## reaction CHCHCHCCHCHC* + O* → CCHCHCCHCHC* + OH* on the Rh(211) surface
harmonic transition-state theory on RPBE//rev-vdW-DF2 results
200 °C forward rate constant per site at unit coverages, log10(k/s⁻¹): -3.7
300 °C forward rate constant per site at unit coverages, log10(k/s⁻¹): -0.8
400 °C forward rate constant per site at unit coverages, log10(k/s⁻¹): 1.2
300 °C reverse rate constant per site at unit coverages, log10(k/s⁻¹): -6.9